Relaxed structures from a DFT study of Sc on Hf's site near the interface of amorphous HfO2 on amorphous InGaZn4O7

They can include metastable forms and reference structures, such as a clean host or a free molecule. Learned potentials proposed many of the starting structures, and made any amorphous part.

A periodic cell (Ga11Hf39In11O157ScZn44, charge -1), relaxed in r2SCAN:
263
Lattice="11 0 0 0 11 0 0 0 26.5684" pbc="T T T"
O 4.369 8.588 0.147
O 10.939 7.108 0.55
O 2.923 6.462 0.654
In 1.465 2.495 0.818
O 9.698 9.494 0.838
O 6.753 8.957 0.909
Zn 0.153 10.769 1.028
Zn 7.323 7.097 1.104
O 6.147 5.546 1.326
Zn 5.89 1.761 1.412
O 1.277 4.457 1.449
Zn 2.826 8.352 1.444
O 5.132 10.953 1.54
O 1.818 9.935 1.555
In 7.972 10.498 1.577
O 10.85 1.563 1.996
Zn 4.402 6.028 1.97
Zn 3.293 0.035 2.173
Zn 10.154 7.931 2.163
O 7.795 1.427 2.309
O 2.607 1.849 2.458
Zn 5.517 9.12 2.498
O 5.405 3.207 2.583
O 8.89 4.121 2.647
Ga 9.294 2.356 2.748
Zn 6.915 4.351 2.68
O 8.413 7.256 2.758
O 4.206 7.801 2.881
Zn 1.455 5.173 3.187
O 3.435 5.411 3.596
O 0.105 6.51 3.63
O 7.021 9.95 3.567
Zn 0.969 1.831 3.707
In 3.719 3.208 3.716
O 10.236 9.175 3.878
O 3.946 10.597 4.034
In 9.029 5.715 4.093
Zn 5.758 0.23 4.362
O 1.698 3.526 4.405
O 9.948 1.879 4.489
Zn 8.198 8.714 4.457
O 7.084 4.878 4.601
Ga 3.582 7.034 4.614
O 2.165 8.361 4.566
Ga 0.381 7.962 4.746
Zn 10.123 10.939 4.7
O 4.998 2.052 5.017
O 1.212 0.282 5.107
Ga 2.701 10.032 5.187
Zn 6.352 3.346 5.422
O 8.264 7.206 5.637
O 5.034 7.373 5.696
O 10.029 4.971 5.831
Zn 1.028 4.697 5.871
Zn 9.536 3.078 6.078
Zn 6.518 6.143 6.074
O 8.879 10.375 6.077
O 2.36 6.109 6.218
O 5.988 10.837 6.362
O 0.064 7.956 6.552
Ga 1.112 1.341 6.663
Zn 4.622 1.282 6.741
O 7.743 2.407 6.675
Zn 5.349 8.975 6.732
O 5.302 4.5 6.805
Ga 7.673 0.496 6.901
O 0.438 3.015 6.88
O 3.282 9.463 6.885
In 9.443 6.595 7.298
O 2.796 1.087 7.358
Zn 3.688 5.327 7.448
Zn 10.2 9.59 7.382
Zn 1.953 7.686 7.541
O 10.979 0.373 7.756
O 7.595 5.546 7.894
In 6.486 3.665 8.348
O 6.34 8.338 8.323
O 5.154 1.991 8.472
Ga 2.671 10.452 8.468
Zn 0.681 3.949 8.649
O 7.707 0.268 8.717
O 10.699 5.62 8.679
O 2.639 4.166 8.825
O 3.44 6.931 8.808
O 9.381 8.426 8.758
O 1.377 9.151 8.786
Zn 3.28 2.365 9.231
Zn 4.642 8.335 9.433
Ga 0.259 0.954 9.5
Zn 5.756 0.562 9.604
In 6.759 6.444 9.579
O 4.22 10.237 9.569
O 2.075 0.761 9.819
O 10.898 2.674 9.826
In 7.68 9.349 9.814
O 5.306 4.944 9.97
O 7.231 3.146 10.239
Zn 8.239 1.384 10.323
In 10.907 9.009 10.331
In 3.29 5.518 10.415
Ga 10.309 5.959 10.425
O 10.139 10.971 10.551
O 8.447 6.095 10.837
O 6.099 7.998 10.831
O 0.559 7.174 11.01
O 6.922 0.004 11.086
O 4.024 2.13 11.072
Zn 5.553 3.375 11.335
In 3.405 0.011 11.516
Zn 8.498 4.187 11.535
O 8.925 8.893 11.509
O 10.507 4.634 11.674
Zn 10.899 2.703 11.796
O 9.001 2.228 11.869
O 1.661 9.809 11.861
O 2.327 4.584 12.045
O 3.742 6.942 11.997
Zn 2.102 7.968 12.063
Zn 9.382 10.629 12.385
Zn 2.676 2.613 12.495
Zn 8.308 7.36 12.514
Ga 5.195 7.964 12.533
O 4.76 9.75 12.556
Zn 0.677 5.454 12.995
Zn 6.423 10.758 12.976
O 0.942 1.749 13.11
O 5.151 4.071 13.127
O 6.53 7.028 13.422
O 3.645 0.899 13.494
O 6.365 1.686 13.522
Ga 8.109 2.269 13.521
O 8.172 4.125 13.547
Zn 1.042 10.775 13.527
Zn 3.484 5.068 13.617
O 1.479 7.151 13.701
O 9.488 6.617 13.855
O 10.371 9.723 13.879
O 8.954 0.74 13.965
Zn 6.493 5.091 13.975
O 7.156 9.515 14.321
O 2.98 3.224 14.385
Zn 10.772 7.934 14.363
Hf 4.774 2.302 14.648
O 0.059 4.431 14.56
Zn 4.072 10.309 14.632
O 4.503 8.308 14.729
O 2.079 9.942 15.008
Sc 1.054 2.833 15.063
Hf 9.297 5.145 15.263
Hf 2.615 7.723 15.329
Hf 8.834 10.205 15.325
O 3.185 5.823 15.412
Hf 6.575 7.817 15.518
O 7.289 5.836 15.625
O 4.904 0.726 15.981
O 5.186 3.795 16.032
O 8.524 8.247 16.123
O 8.276 3.591 16.152
O 0.7 7.796 16.169
O 10.752 2.002 16.293
O 7.799 0.541 16.478
O 10.36 9.942 16.628
O 1.96 3.449 16.82
O 5.394 6.581 16.987
O 5.997 9.121 17.006
Hf 1.359 10.073 16.985
Hf 3.474 4.727 17.116
O 9.752 5.912 17.088
O 2.96 8.725 17.139
Hf 8.943 2.063 17.336
Hf 6.688 4.667 17.371
Hf 10.146 7.881 17.483
Hf 5.967 0.095 17.605
O 1.982 0.733 17.74
Hf 4.539 7.944 18.152
Hf 0.918 2.332 18.295
O 7.412 2.991 18.432
O 10.228 3.509 18.382
O 3.02 6.27 18.383
O 10.233 0.911 18.502
O 4.961 4.299 18.493
O 0.539 9.142 18.661
O 7.666 5.91 18.788
O 8.825 8.649 18.941
O 4.761 9.951 18.878
O 7.517 0.377 18.988
O 5.138 1.545 19.175
O 2.323 3.81 19.236
O 0.155 6.627 19.198
Hf 9.539 5.152 19.267
Hf 9.288 10.61 19.648
O 5.597 7.451 19.837
Hf 4.196 3.261 20.057
Hf 1.81 5.654 20.074
Hf 7.646 7.663 20.266
O 0.721 1.999 20.43
Hf 7.223 2.076 20.388
Hf 4.411 0.009 20.507
Hf 1.139 8.863 20.502
O 2.416 10.405 20.504
O 8.612 3.723 20.62
O 2.687 7.55 20.714
O 10.945 4.687 20.82
O 8.977 1.182 20.912
O 8.957 6.434 21.008
O 5.867 3.466 21.134
O 10.855 10.363 21.062
O 3.409 1.694 21.183
O 3.545 4.997 21.221
O 8.312 9.529 21.313
O 6.184 0.508 21.407
Hf 10.149 2.757 21.499
Hf 4.668 7.361 21.683
Hf 1.626 0.806 21.809
O 4.7 9.449 21.84
O 10.947 7.958 22.072
O 6.691 7.977 22.156
O 1.383 5.894 22.365
Hf 10.182 5.862 22.519
O 5.728 5.892 22.658
Hf 6.567 10.024 22.707
O 7.635 2.429 22.753
Hf 9.864 9.851 22.848
O 10.86 1.144 22.929
O 1.672 3.157 22.87
O 1.657 9.674 22.933
Hf 6.504 4.061 23.023
Hf 2.885 4.602 23.133
O 10.261 3.882 23.223
O 3.573 7.315 23.388
O 8.249 5.449 23.491
Hf 1.533 7.673 23.461
O 8.26 10.836 23.604
O 4.585 3.471 23.655
O 2.42 0.951 23.753
O 8.837 8.224 23.773
Hf 7.086 7.068 24.089
O 5.679 0.559 24.246
Hf 0.472 2.449 24.484
O 10.947 6.689 24.501
O 6.031 8.872 24.509
Hf 7.711 1.489 24.651
O 10.787 9.65 24.708
O 2.447 5.656 24.846
Hf 4.046 1.852 24.856
Zn 9.096 4.118 24.938
Hf 1.834 10.411 24.944
O 7.16 3.564 25.042
O 9.512 2.052 25.116
O 5.586 6.094 25.263
O 2.128 8.403 25.283
O 2.345 2.909 25.526
Hf 3.897 7.138 25.473
Hf 9.835 8.086 25.64
O 10.94 4.093 25.746
O 3.622 0.005 25.796
O 8.17 7.006 25.914
O 0.811 0.85 26.02
Hf 5.523 10.16 26.071
O 7.213 0.395 26.346
Zn 5.869 4.384 26.297
O 5.042 2.597 26.403
Hf 1.067 5.633 26.386

A periodic cell (Ga11Hf39In11O157ScZn44, charge +1), relaxed in HSE06:
263
Lattice="11 0 0 0 11 0 0 0 26.5684" pbc="T T T"
O 4.379 8.623 0.103
O 10.947 7.129 0.525
O 2.941 6.49 0.63
In 1.497 2.507 0.847
O 9.72 9.509 0.842
O 6.77 8.978 0.891
Zn 0.18 10.787 1.037
Zn 7.34 7.11 1.096
O 6.167 5.553 1.312
Zn 5.897 1.796 1.423
Zn 2.859 8.385 1.411
O 1.312 4.472 1.46
In 7.989 10.513 1.546
O 5.152 10.984 1.505
O 1.853 9.963 1.551
Zn 4.41 6.022 1.944
O 10.884 1.587 2
Zn 3.321 0.065 2.189
Zn 10.176 7.923 2.169
O 7.828 1.431 2.266
O 2.635 1.873 2.477
Zn 5.549 9.167 2.483
O 5.402 3.233 2.592
Ga 9.314 2.357 2.742
O 8.899 4.116 2.672
Zn 6.92 4.37 2.695
O 8.437 7.235 2.767
O 4.249 7.82 2.831
Zn 1.478 5.162 3.219
O 3.46 5.438 3.61
O 7.063 9.953 3.559
Zn 0.992 1.843 3.722
In 3.745 3.217 3.742
O 0.116 6.49 3.65
O 10.274 9.15 3.908
O 3.997 10.559 4.024
In 9.051 5.689 4.113
Zn 5.793 0.215 4.399
O 1.739 3.526 4.441
Zn 8.216 8.641 4.395
O 9.97 1.864 4.479
Ga 3.678 7.09 4.53
O 7.099 4.863 4.619
O 2.205 8.323 4.606
Zn 10.146 10.925 4.699
Ga 0.412 7.926 4.77
O 5.019 2.064 5.04
O 1.279 0.288 5.104
Ga 2.74 10.016 5.179
Zn 6.369 3.354 5.489
O 8.286 7.172 5.658
O 5.066 7.383 5.681
O 10.041 4.929 5.85
Zn 1.037 4.641 5.942
Zn 9.566 3.034 6.084
Zn 6.53 6.129 6.076
O 8.918 10.424 6.105
O 2.328 6.028 6.359
O 6.026 10.844 6.388
O 0.068 7.908 6.567
Ga 1.186 1.309 6.671
O 7.773 2.406 6.743
Zn 5.372 8.975 6.746
Zn 4.673 1.296 6.772
Ga 7.699 0.498 6.942
O 0.444 2.944 6.945
O 5.37 4.496 6.898
O 3.327 9.499 6.881
In 9.471 6.526 7.309
Zn 10.176 9.54 7.336
O 2.858 1.11 7.415
Zn 3.705 5.253 7.493
Zn 1.967 7.578 7.58
O 0.148 0.235 7.751
O 7.647 5.495 7.985
O 6.358 8.311 8.347
In 6.599 3.628 8.418
O 5.253 2 8.515
Ga 2.684 10.416 8.465
Zn 0.643 3.837 8.747
O 10.663 5.517 8.741
O 9.391 8.364 8.731
O 7.729 0.232 8.752
O 1.504 9.022 8.85
O 2.612 4.1 8.918
O 3.519 6.841 8.886
Zn 3.33 2.315 9.226
Zn 4.648 8.315 9.438
Ga 0.282 0.871 9.482
Zn 5.796 0.494 9.58
In 6.756 6.414 9.603
O 4.239 10.219 9.572
O 2.085 0.716 9.84
In 7.706 9.307 9.787
O 10.75 2.535 9.896
O 5.379 4.852 10.04
In 10.919 8.882 10.235
Zn 8.296 1.327 10.446
O 7.389 3.079 10.402
O 10.158 10.821 10.429
In 3.334 5.439 10.456
Ga 10.276 5.858 10.477
O 6.086 7.945 10.841
O 8.429 6.06 10.893
O 4.052 2.08 11.074
O 0.509 7.091 11.051
O 6.939 10.959 11.098
Zn 5.585 3.297 11.354
O 8.923 8.816 11.478
In 3.407 10.968 11.498
Zn 8.445 4.202 11.644
O 10.441 4.503 11.736
Zn 10.811 2.566 11.871
O 1.677 9.765 11.886
O 2.315 4.551 12.092
O 3.725 6.866 12.08
Zn 2.063 7.896 12.073
Zn 9.358 10.559 12.246
O 9.102 1.556 12.332
Zn 2.734 2.598 12.507
Zn 8.269 7.34 12.525
Ga 5.176 7.938 12.52
O 4.745 9.721 12.549
Zn 6.372 10.792 12.953
O 1.013 1.741 13.15
Zn 0.628 5.393 13.066
O 5.194 3.98 13.163
O 6.503 7.029 13.446
O 3.794 0.93 13.462
Zn 1.034 10.785 13.473
O 8.213 4.063 13.577
Zn 3.529 5.058 13.599
O 1.37 7.166 13.734
O 6.59 1.594 13.837
Ga 8.323 2.232 13.915
O 9.505 6.655 13.879
O 10.205 9.968 13.899
Zn 6.509 5.066 13.999
Zn 10.701 8.092 14.308
O 7.184 9.585 14.294
O 2.996 3.207 14.453
O 0.015 4.314 14.645
Zn 4.046 10.317 14.631
Hf 4.843 2.271 14.694
O 4.48 8.315 14.732
O 2.062 9.889 14.915
Sc 1.194 2.797 15.09
O 9.387 1.484 15.24
Hf 9.298 5.201 15.286
Hf 2.597 7.734 15.301
O 3.147 5.829 15.375
Hf 8.738 10.303 15.402
Hf 6.523 7.854 15.524
O 7.274 5.897 15.619
O 4.756 0.73 16.047
O 5.16 3.824 16.026
O 0.647 7.987 16.144
O 8.457 8.345 16.141
O 8.198 3.72 16.215
O 7.526 0.468 16.539
O 1.111 1.116 16.459
O 10.238 9.976 16.688
Hf 1.247 10.026 16.848
O 1.857 3.527 16.893
O 5.345 6.575 16.988
O 5.882 9.111 17.024
Hf 3.437 4.757 17.087
O 9.774 6.003 17.058
O 2.914 8.749 17.101
Hf 8.707 2.045 17.25
Hf 6.622 4.729 17.362
Hf 10.091 7.941 17.511
O 1.967 0.872 17.631
Hf 5.821 0.09 17.662
O 10.22 3.555 18.074
Hf 4.471 7.946 18.166
O 10.151 1.055 18.349
O 7.249 2.918 18.344
O 2.97 6.279 18.355
Hf 0.83 2.484 18.478
O 4.882 4.305 18.486
O 0.5 9.247 18.645
O 7.675 5.899 18.734
O 8.797 8.692 18.937
O 4.658 9.932 18.942
O 7.47 0.362 18.993
O 5.062 1.536 19.198
Hf 9.529 5.164 19.213
O 0.134 6.682 19.187
O 2.248 3.832 19.33
Hf 9.289 10.659 19.6
O 5.601 7.465 19.823
Hf 4.167 3.314 20.09
Hf 1.77 5.715 20.096
Hf 7.176 2.055 20.333
Hf 7.636 7.715 20.285
O 8.615 3.675 20.401
O 0.589 2.054 20.469
Hf 1.129 8.937 20.486
O 2.355 10.517 20.461
Hf 4.364 0.039 20.557
O 2.679 7.618 20.663
O 10.89 4.695 20.777
O 8.933 1.168 20.869
O 8.932 6.432 20.956
O 10.823 10.418 21.038
O 5.87 3.468 21.12
O 3.353 1.747 21.184
O 3.55 5.067 21.202
O 8.302 9.553 21.272
O 6.148 0.56 21.429
Hf 9.977 2.784 21.583
Hf 4.669 7.387 21.669
Hf 1.576 0.87 21.837
O 4.679 9.477 21.858
O 10.934 8.01 22.033
O 6.676 8.016 22.146
O 1.363 5.944 22.312
Hf 10.171 5.922 22.494
O 5.742 5.918 22.639
O 7.818 2.57 22.676
Hf 6.556 10.063 22.712
Hf 9.849 9.884 22.831
O 10.83 1.2 22.945
O 1.687 3.221 22.914
O 1.644 9.73 22.881
Hf 6.511 4.1 22.993
Hf 2.893 4.675 23.13
O 10.266 3.968 23.223
O 3.543 7.284 23.347
Hf 1.513 7.725 23.435
O 8.244 5.506 23.455
O 4.58 3.52 23.633
O 8.257 10.901 23.55
O 2.404 0.999 23.744
O 8.819 8.288 23.764
Hf 7.086 7.108 24.09
O 5.705 0.624 24.223
Hf 0.488 2.501 24.509
O 10.937 6.746 24.451
O 6.035 8.92 24.483
Hf 7.73 1.522 24.647
O 10.804 9.664 24.672
O 2.423 5.688 24.841
Hf 4.053 1.903 24.853
Zn 9.098 4.164 24.917
Hf 1.842 10.458 24.927
O 7.152 3.586 24.977
O 9.515 2.111 25.117
O 5.583 6.138 25.244
O 2.152 8.451 25.23
Hf 3.885 7.17 25.449
O 2.358 2.927 25.565
Hf 9.843 8.118 25.628
O 3.64 0.042 25.748
O 10.946 4.133 25.744
O 8.186 7.027 25.893
O 0.82 0.876 26.013
Hf 5.536 10.197 26.062
O 7.262 0.396 26.298
Zn 5.886 4.418 26.269
O 5.078 2.62 26.383
Hf 1.081 5.641 26.408

A periodic cell (Ga11Hf39In11O157ScZn44, charge -1), relaxed in HSE06:
263
Lattice="11 0 0 0 11 0 0 0 26.5684" pbc="T T T"
O 4.377 8.602 0.115
O 10.94 7.095 0.548
O 2.93 6.469 0.637
In 1.459 2.502 0.817
O 6.764 8.949 0.894
O 9.701 9.48 0.891
Zn 0.146 10.773 1.034
Zn 7.326 7.08 1.092
O 6.15 5.526 1.321
Zn 5.896 1.766 1.383
O 1.276 4.46 1.439
Zn 2.835 8.362 1.399
O 1.836 9.95 1.525
O 5.141 10.956 1.502
In 7.969 10.492 1.554
Zn 4.401 6.027 1.945
O 10.859 1.573 2.013
Zn 3.305 0.058 2.152
Zn 10.159 7.906 2.172
O 7.814 1.405 2.296
O 2.614 1.867 2.451
Zn 5.52 9.14 2.465
O 5.411 3.183 2.59
O 8.885 4.1 2.687
Zn 6.905 4.349 2.696
Ga 9.296 2.34 2.757
O 8.421 7.218 2.775
O 4.216 7.806 2.855
Zn 1.469 5.156 3.184
O 3.45 5.413 3.599
O 7.028 9.932 3.562
Zn 0.984 1.838 3.703
In 3.734 3.199 3.712
O 0.11 6.483 3.66
O 10.251 9.148 3.918
O 3.963 10.587 4.014
In 9.037 5.683 4.117
Zn 5.767 0.212 4.383
O 1.726 3.52 4.423
Zn 8.198 8.64 4.392
O 9.958 1.867 4.497
O 7.083 4.868 4.619
Ga 3.628 7.053 4.568
O 2.182 8.336 4.593
Zn 10.132 10.926 4.707
Ga 0.395 7.93 4.77
O 5.003 2.072 5.038
O 1.257 0.292 5.095
Ga 2.721 10.022 5.169
Zn 6.354 3.359 5.488
O 8.277 7.177 5.659
O 5.046 7.382 5.687
Zn 1.043 4.669 5.907
O 10.038 4.945 5.853
Zn 9.562 3.049 6.091
Zn 6.52 6.138 6.08
O 8.896 10.422 6.105
O 2.361 6.07 6.282
O 6.002 10.849 6.378
O 0.072 7.924 6.572
Ga 1.175 1.334 6.651
O 7.762 2.418 6.732
Zn 4.665 1.311 6.771
Zn 5.345 8.974 6.759
Ga 7.678 0.507 6.931
O 0.459 2.982 6.928
O 5.352 4.506 6.888
O 3.292 9.488 6.876
In 9.459 6.555 7.315
Zn 10.178 9.567 7.347
O 2.846 1.11 7.385
Zn 3.702 5.301 7.488
Zn 1.995 7.652 7.55
O 0.1 0.298 7.727
O 7.626 5.527 7.974
In 6.567 3.665 8.425
O 6.33 8.336 8.354
O 5.228 2.023 8.514
Ga 2.675 10.451 8.466
O 7.7 0.26 8.738
Zn 0.642 3.877 8.731
O 10.651 5.545 8.733
O 9.371 8.391 8.722
O 3.498 6.891 8.843
O 1.46 9.089 8.83
O 2.609 4.147 8.902
Zn 3.319 2.36 9.236
Ga 0.268 0.919 9.464
Zn 4.638 8.34 9.502
Zn 5.769 0.52 9.592
In 6.755 6.454 9.608
O 4.214 10.248 9.573
O 2.073 0.773 9.816
In 7.689 9.339 9.798
O 10.744 2.587 9.875
O 5.359 4.899 10.009
In 10.896 8.928 10.245
Zn 8.274 1.372 10.421
O 7.373 3.134 10.39
O 10.13 10.868 10.387
In 3.316 5.504 10.45
Ga 10.286 5.901 10.475
O 8.437 6.106 10.878
O 6.122 7.99 10.859
O 0.527 7.136 11.008
O 4.04 2.128 11.08
O 6.938 10.998 11.085
Zn 5.574 3.357 11.366
In 3.374 0.023 11.526
O 8.934 8.858 11.469
Zn 8.441 4.263 11.648
O 10.448 4.559 11.738
Zn 10.807 2.625 11.857
O 3.727 7.007 11.934
O 1.641 9.853 11.906
O 2.324 4.636 12.099
Zn 2.064 7.988 12.057
Zn 9.379 10.622 12.227
O 9.087 1.621 12.271
Zn 2.721 2.669 12.506
Zn 8.265 7.389 12.536
O 4.758 9.777 12.492
Ga 5.162 7.995 12.564
Zn 6.367 10.813 12.945
O 1.016 1.806 13.105
O 5.183 4.061 13.139
Zn 0.609 5.473 13.102
O 6.5 7.057 13.448
O 3.766 0.938 13.48
O 8.196 4.116 13.568
Zn 1.038 10.87 13.569
O 6.535 1.646 13.744
Zn 3.507 5.082 13.65
O 1.395 7.248 13.694
Ga 8.263 2.285 13.838
O 10.215 10.014 13.849
O 9.521 6.702 13.867
Zn 6.501 5.088 14.05
Zn 10.718 8.155 14.303
O 7.2 9.62 14.277
O 3.02 3.237 14.426
Hf 4.828 2.291 14.688
O 0.004 4.386 14.668
O 4.48 8.373 14.689
Zn 4.054 10.358 14.684
O 2.069 10.004 15.017
O 9.245 1.485 15.145
Sc 1.179 2.823 15.114
Hf 9.335 5.3 15.351
O 3.155 5.928 15.369
Hf 2.53 7.847 15.36
Hf 8.767 10.349 15.389
Hf 6.533 7.887 15.521
O 7.302 5.941 15.64
O 5.225 3.875 15.961
O 4.805 0.774 16.055
O 0.621 7.828 16.092
O 8.475 8.372 16.132
O 8.266 3.793 16.226
O 0.77 1.332 16.314
O 7.604 0.43 16.64
O 10.324 9.986 16.568
O 1.996 3.549 16.876
O 5.347 6.57 16.985
O 5.875 9.12 16.997
Hf 1.322 10.446 17
Hf 3.515 4.819 17.052
Hf 8.836 2.087 17.194
O 9.809 6.041 17.168
O 2.895 8.801 17.156
Hf 6.661 4.695 17.373
Hf 10.147 8.05 17.454
Hf 5.874 0.092 17.698
O 10.275 3.505 18.073
Hf 4.469 7.957 18.159
O 2.142 0.67 18.317
Hf 1.013 2.304 18.332
O 7.296 2.813 18.291
O 10.118 0.984 18.358
O 3.017 6.268 18.375
O 4.919 4.242 18.46
O 0.404 9.372 18.614
O 7.677 5.815 18.761
O 8.796 8.645 18.938
O 4.722 9.889 18.954
O 7.423 0.217 19.107
O 5.11 1.496 19.226
Hf 9.569 5.098 19.182
O 2.288 3.77 19.337
O 0.306 6.846 19.338
Hf 9.311 10.609 19.602
O 5.617 7.427 19.818
Hf 4.168 3.218 20.053
Hf 1.841 5.646 20.104
Hf 7.184 1.975 20.33
Hf 7.654 7.66 20.273
O 8.643 3.614 20.372
Hf 1.049 8.739 20.384
O 0.618 1.967 20.45
O 2.396 10.258 20.639
Hf 4.338 10.956 20.558
O 10.927 4.675 20.733
O 2.707 7.549 20.706
O 8.948 1.112 20.886
O 8.967 6.378 20.932
O 10.847 10.302 21.042
O 5.878 3.418 21.096
O 3.337 1.653 21.179
O 3.591 5.015 21.208
O 8.323 9.489 21.312
O 6.123 0.507 21.46
Hf 10.053 2.715 21.499
Hf 4.678 7.336 21.658
Hf 1.561 0.732 21.783
O 4.721 9.404 21.867
O 6.705 7.933 22.146
O 10.934 7.935 22.064
O 1.386 5.887 22.327
Hf 10.199 5.859 22.457
O 7.772 2.487 22.684
O 5.726 5.865 22.679
Hf 6.596 9.994 22.684
O 10.832 1.14 22.918
O 1.718 3.214 22.924
Hf 9.89 9.831 22.855
Hf 6.508 4.036 22.97
O 1.526 9.69 23.019
Hf 2.936 4.639 23.13
O 10.283 3.897 23.168
O 8.266 5.455 23.439
O 3.568 7.285 23.367
Hf 1.537 7.673 23.439
O 4.599 3.45 23.625
O 8.272 10.841 23.569
O 2.349 0.957 23.758
O 8.837 8.227 23.782
Hf 7.097 7.048 24.087
O 5.703 0.573 24.252
Hf 0.509 2.451 24.456
O 10.965 6.703 24.485
O 6.056 8.87 24.488
Hf 7.736 1.482 24.618
Hf 4.032 1.846 24.836
O 2.46 5.656 24.844
O 10.729 9.681 24.779
Zn 9.112 4.108 24.869
O 7.153 3.552 24.974
Hf 1.8 10.412 24.973
O 9.521 2.078 25.087
O 5.586 6.11 25.272
O 2.124 8.396 25.265
Hf 3.896 7.148 25.454
O 2.364 2.892 25.554
Hf 9.839 8.072 25.636
O 10.964 4.096 25.71
O 3.631 10.996 25.747
O 8.181 6.976 25.907
O 0.802 0.871 26.042
Hf 5.541 10.17 26.037
O 7.249 0.389 26.319
Zn 5.877 4.378 26.254
O 5.051 2.594 26.373
Hf 1.071 5.628 26.367
